First-principles data

Formula; Space group; System; Functional; Remark; Result
the gas-phase dissociative electron attachment e⁻ + ClNO2 → NO2⁻ + Cl; -; -; CCSD(T)//ωB97X-D3(BJ); not checked against measurements; thermochemical threshold Eth(0 K) -0.86 eV
reaction 2 TaI5(g) + 11 Al(CH3)3(g) → Ta2Al(s) + 10 Al(CH3)2I(g) + 13 CH3(g); -; -; ωB97M(2) with measured sublimation enthalpies and rev-vdW-DF2's formation energy of the solid; the same calculation in ωB97M-V missed its lab check; enthalpy change of the reaction at 298 K 17.58 eV
a-InGaZnO4 cooled at a rate of 3 × 10¹² K/s; -; "O atom (bonded to 2 In and 1 Ga; to 2 In and 2 Ga without the defect; 3.22 Å from the defect) at an O vacancy (charge 0; the missing O was bonded to 1 In, 1 Ga and 2 Zn; nearest metals Zn at 1.4 Å, Zn at 1.7 Å, In at 2.3 Å, Ga at 2.7 Å and Ga at 3.1 Å)"; HSE06 on r²SCAN geometries; "such values missed their lab check; a learned potential made the glass; includes a lasting rearrangement of the glass"; ¹⁷O quadrupolar coupling constant C_Q 2.93 MHz
bare Ru(0001); -; "reaction Ru(chd)(CO)3 → Ru(chd)(CO)2* + CO* (Ru(chd)(CO)3 = tricarbonyl(1,3-cyclohexadiene)ruthenium) at a full inhibitor layer of bis(dimethylamino)dimethylsilane (bound by SiMe2(NMe2)2 → SiC6H17N2* + ½ H2; 1.9 per nm²), 1.57 nm² cell, gas at 10 Pa"; transition-state theory on optB88-vdW//r²SCAN+rVV10; "not checked against measurements; from a constrained structure, not a true saddle; the inhibitors move aside, over an unknown barrier; the rate leaves out the wait in a deeper state, so may be far too fast; the top may be a constrained point on the way into the layer; with estimated vibrations"; "lg(r_net / s⁻¹) per site, competing pathways excluded, T = 150 °C -5.6; lg(r_net / s⁻¹) per site, competing pathways excluded, T = 250 °C -4.9; lg(r_net / s⁻¹) per site, competing pathways excluded, T = 350 °C -4.5"
amorphous HfO2 with 6.7 OH per nm²; -; "reaction [C5H7O2]* + HfCp2Me2 → Me* + [C5H7O2]Hf(C5H5)2Me* (HfCp2Me2 = bis(cyclopentadienyl)dimethylhafnium) at a full inhibitor layer of acetylacetone (enol) (bound by Hacac + OH* → C5H7O2* + H2O; 3.3 per nm²), 1.19 nm² cell"; r²SCAN+rVV10; "an unconfirmed saddle; one patch of a glass that a learned potential made"; "Bader net atomic charge of the reacting O at the saddle point -1.30 e; Bader net atomic charge of the reacting C at the saddle point -0.58 e"
gaseous Si2H5; -; name: disilanyl radical; CCSD(T)//ωB97X-D3(BJ); not checked against measurements; "first vertical ionization energy 8.31 eV; vertical electron affinity (VEA) 1.20 eV; adiabatic electron affinity (AEA) 1.82 eV; anion VDE 2.45 eV"
β-Si3N4(0001) with 6.0 OH and 6.0 NH per nm², carrying the product of Ru(dmbd)(CO)3 → Ru(dmbd)(CO)2* + CO; -; reaction Ru(dmbd)(CO)2* + H2 → Ru(dmbd)(CO)2(H2) (which leaves the surface), 1.50 nm² supercell, gas pressure 10 Pa; transition-state theory on rev-vdW-DF2//r²SCAN+rVV10; "not checked against measurements; the saddle may be that of another motion; the slab has a lower form"; "Arrhenius activation energy of the surface reaction starting from the adsorbed state at 250 °C 0.45 eV; log10 of the first-order rate constant for reaction of the adsorbed species, in s⁻¹, at 250 °C 8.1; log10 of the reverse rate constant in s⁻¹ at 250 °C 8.4; log10 of the reaction probability per surface collision at 250 °C -4.8"
Zr5Pd9P7; Amm2; r2SCAN structure, axes a < c < b; r²SCAN + spin-orbit coupling; -; average Fermi velocity 2.28 ×10⁵ m/s
a-SiO2 with a surface OH coverage of 4.1 per nm²; -; reaction O-H* + GaMe3 → O-GaMe2* + CH4 (GaMe3 = trimethylgallium), 1.45 nm² supercell, gas pressure 10 Pa; transition-state theory on optB88-vdW//r²SCAN+rVV10; "r2SCAN+rVV10 missed its lab check on sticking probabilities; one patch of a glass that a learned potential made; the slab has a lower form"; "lg(r_net / s⁻¹) per site, competing pathways excluded, T = 150 °C 4.3; lg(r_net / s⁻¹) per site, competing pathways excluded, T = 250 °C 3.6; lg(r_net / s⁻¹) per site, competing pathways excluded, T = 350 °C 2.9; lg(r_net / s⁻¹) per site, competing pathways excluded, T = 450 °C 2.4"
isolated Ru adatom on 2 ML of pseudomorphic Ni on Co(0001); -; -; RPBE; the added element's arrangement is assumed; "nearest-neighbor Ni distance at the saddle point of the minimum-barrier hop 2.30 Å; adatom z coordinate at the saddle point of the easiest hop, with the clean surface's topmost atom at z = 0 1.79 Å; q_Bader at the saddle point of the easiest hop 0.05 e; adatom local spin magnetic moment, magnitude, by Hirshfeld analysis at the saddle of the minimum-barrier hop 2.44 μB"
4H-SiC; -; complex formed by boron incorporated on the silicon sublattice and the carbon vacancy, 4H polytype, charge -1, on the C site with 4 Si at 1.88 to 1.90 Å and the Si site with 4 C at 1.88 to 1.89 Å, atom: C with 1 B at 1.63 Å and 3 Si at 1.90 to 1.92 Å, 1.6 Å from the defect; HSE06 ΔSCF on r²SCAN geometries; such values missed their lab check; "C 1s XPS chemical shift vs. the equivalent site in the defect-free crystal -0.17 eV; C 1s XPS chemical shift vs. the mean of all carbon sites in the defect-free crystal -0.20 eV"
Ga in place of one Co atom 0.1 Å below the Co/Si-terminated CoSi(100) surface; -; -; BEEF-vdW on rescaled rev-vdW-DF2 geometries; the same calculation in rev-vdW-DF2 missed its lab check on pure metals; segregation energy relative to the equivalent site 4.3 Å below the surface (negative if this site is favored) -2.19 eV